CMoNTi₂W (Pmm2) (superlattice with a 2 + 2 repeat) was studied in r²SCAN, where its density equals 8.848 g/cm³, its mean distance to the nearest neighbour equals 2.043 Å, its lattice constant a equals 4.187 Å, its lattice constant b equals 4.277 Å, its lattice constant c equals 8.417 Å and its mean distance from Mo to its 3 nearest neighbours equals 2.095 Å.
Nb$_4$CNO$_2$ (#166) (superlattice period 1 + 1) was studied in GGA-PBEsol, where its density equals 8.031 g/cm³, its mean distance to the nearest neighbour equals 2.174 Å, its lattice constant a equals 3.190 Å, its lattice constant c equals 30.24 Å, its mean distance from C to its 6 nearest neighbours equals 2.142 Å and its mean distance from N to its 6 nearest neighbours equals 2.119 Å.
InSn (#156) (superlattice period 2 + 2) was studied in r²SCAN, where its density equals 7.193 g/cm³, its mean distance to the nearest neighbour equals 3.299 Å, its lattice constant a equals 3.299 Å, its lattice constant c equals 11.44 Å, its mean distance from In to its 12 nearest neighbours equals 3.362 Å and its mean distance from Sn to its 12 nearest neighbours equals 3.373 Å.
Li$_2$VSeS (#35) (superlattice period 2 + 2) was studied in GGA-PBEsol, where its density equals 3.200 g/cm³, its mean distance to the nearest neighbour equals 2.414 Å, its lattice constant a equals 7.829 Å, its lattice constant b equals 8.251 Å, its lattice constant c equals 11.30 Å and its mean distance from Se to its 6 nearest neighbours equals 2.501 Å.
CsInCl$_3$ (#225) was studied in GGA-PBE, where its density equals 3.374 g/cm³, its mean distance to the nearest neighbour equals 2.890 Å, its lattice constant a equals 11.17 Å and its mean distance from In to its 6 nearest neighbours equals 2.793 Å.
CoNiSi$_4$ (#123) (superlattice period 1 + 1) was studied in GGA-PBEsol, where its density equals 5.032 g/cm³, its mean distance to the nearest neighbour equals 2.301 Å, its lattice constant a equals 3.771 Å, its lattice constant c equals 5.338 Å, its mean distance from Ni to its 8 nearest neighbours equals 2.323 Å and its mean distance from Co to its 8 nearest neighbours equals 2.297 Å.
Al2InGaP2As2 (R3m) (1 + 1 superlattice) was studied in GGA-PBE, where its density equals 3.966 g/cm³, its mean distance to the nearest neighbour equals 2.431 Å, its lattice constant a equals 4.059 Å, its lattice constant c equals 39.65 Å, its mean distance from Ga to its 4 nearest neighbours equals 2.465 Å and its mean distance from In to its 4 nearest neighbours equals 2.562 Å.
Within GGA-PBEsol, Mg$_2$ZnCuO$_4$ (#187) (superlattice period 2 + 2) is found to have a density of 4.556 g/cm³, a mean distance to the nearest neighbour of 2.013 Å, a lattice constant a of 3.487 Å, a lattice constant c of 16.72 Å, a mean distance from Zn to its 5 nearest neighbours of 2.059 Å and a mean distance from Cu to its 5 nearest neighbours of 2.028 Å.